| formula | system | theory | remark | result |
|---|---|---|---|---|
| a-InZnO (In:Zn = 5:1) | Zn atom (neighbours O at 1.89, 1.92, 2.00 and 2.01 Å; nearest metal In at 2.93 Å), undefected host, quenched structure no. 2 | LAK ΔSCF on r2SCAN geometries | not checked against measurements; a learned potential made the glass | core-level Zn 2p binding-energy shift (relative to its element's mean in the defect-free film) -0.01 eV |
| the gas-phase reaction GeCl3(NMe2) → GeHCl3 + MeN=CH2 | - | transition-state theory on CCSD(T)//PBE0-D3(BJ) | not checked against measurements | log10 of the high-pressure rate constant in s⁻¹ (200 °C) -21.5; log10 of the high-pressure rate constant in s⁻¹ (300 °C) -15.4; log10 of the high-pressure rate constant in s⁻¹ (400 °C) -11.1 |
| Al(CH3)2Cl/RuO2(110) (clean surface) | coverage 0.85 × 10¹⁴ cm⁻², molecular state | r2SCAN+rVV10 | this method missed its lab check; partly dissociated, with a bond stretched by over 18%; the slab's magnetism is unchecked; the slab's magnetism is probably much exaggerated; counts from the monomer, though the vapour can be largely dimers; at best metastable, as a reacted form is lower in r2SCAN+rVV10 | adsorption energy (negative if bound) -3.01 eV |
| m-HfO2 | N_{O} center, 3-fold Hf-coordinated O site, mean distance 2.08 Å, total magnetic moment 1 μB for q = +4 and 0 μB for q = +3, metastable configuration for q = +4 | HSE | it has rearranged away from the named sites; one charge is never the lowest (negative U) | mass-weighted displacement ΔQ between the charge states (+4/+3) 2.80 amu^½ Å; largest displacement of an atom between the charge states (+4/+3) 0.16 Å |
| gaseous ZnCl2(NHMe2) | name: dichloro(dimethylamine)zinc | ωB97M-V without VV10//ωB97X-D3(BJ) | - | dipole moment 6.33 D |
| clean (0001) facet of Ru | reaction [C6H15O3Si]* + Ru(EtCp)(dmpd) → dmpd* + [C6H15O3Si]Ru(EtCp)* (Ru(EtCp)(dmpd) = (2,4-dimethylpentadienyl)(ethylcyclopentadienyl)ruthenium) at a full inhibitor layer of trimethoxy(propyl)silane (bound by Si(nPr)(OMe)3 → SiC6H15O3* + ½ H2; 1.9 per nm²), surface cell area 1.57 nm², p = 10 Pa | transition-state theory on rev-vdW-DF2//r2SCAN+rVV10 | not checked against measurements; from a constrained structure, not a true saddle; the final products' energy is unknown; with estimated vibrations | log10 of the net rate per site in s⁻¹, ignoring competing reactions (150 °C) -43.1; log10 of the net rate per site in s⁻¹, ignoring competing reactions (250 °C) -35.1; log10 of the net rate per site in s⁻¹, ignoring competing reactions (350 °C) -29.6 |
| SnO2:As (P42/mnm, 4.17% of the Sn sublattice, [As] = 1.1×10²¹ cm⁻³) | periodically repeated neutral dopants, lattice constants fixed at the undoped r2SCAN values, no SOC | r²SCAN | not checked against measurements; the Fermi level is uncertain | Fermi level above the conduction band edge 1.199 eV |
| the reaction CH2CH* → CH2C* + H* on Mo/N-terminated β-Mo2N(001) | - | RPBE//rev-vdW-DF2 | the top lies below the separated reactants or products | activation barrier from the adsorbed reactant -0.01 eV |
| single Ag adatom on suspended graphene containing a triple vacancy | at the site with the largest binding energy | r2SCAN+rVV10 | - | distance from the sheet's mid-plane 0.04 Å; Bader charge of Ag 0.64 e; Hirshfeld moment of Ag 0.03 μB; net spin moment 1 μB; shortest Ag-C distance 1.94 Å |
| H-terminated Si(100)-(2×1) with one H per dimer atom | reaction Si-H* + MoCl5 → Si-MoCl4* + HCl (ligand exchange on a hydrogen-ended surface), periodic surface cell, 1.18 nm² | transition-state theory on RPBE//r2SCAN+rVV10 | not checked against measurements | log10 of the rate of crossing the barrier in s⁻¹ (from the gas at 1 Torr, per free site, 100 °C) -20.2; log10 of the rate of crossing the barrier in s⁻¹ (from the gas at 1 Torr, per free site, 200 °C) -15.9; log10 of the rate of crossing the barrier in s⁻¹ (from the gas at 1 Torr, per free site, 300 °C) -13.1; log10 of the rate of crossing the barrier in s⁻¹ (from the gas at 1 Torr, per free site, 400 °C) -11.1 |
| a-InGaZnO (In:Ga:Zn = 3:1:1) | O atom (bonded to 3 In and 1 Zn; 2.90 Å from the defect) at an O vacancy holding one H (charge +1; as H on metal; the missing O was bonded to 3 In and 1 Ga; nearest metals Ga at 1.7 Å, In at 2.3 Å, In at 2.6 Å, In at 2.7 Å and In at 3.3 Å) | HSE06 on r2SCAN geometries | such values missed their lab check; a learned potential made the glass | quadrupole coupling C_Q of ¹⁷O 2.13 MHz |
| reaction AlOCl2(g) + e⁻ → AlOCl⁺(g) + Cl⁻(g) + e⁻ | - | r2SCAN-D4//ωB97X-D3(BJ) | not checked against measurements | thermochemical threshold energy at 0 K 9.70 eV |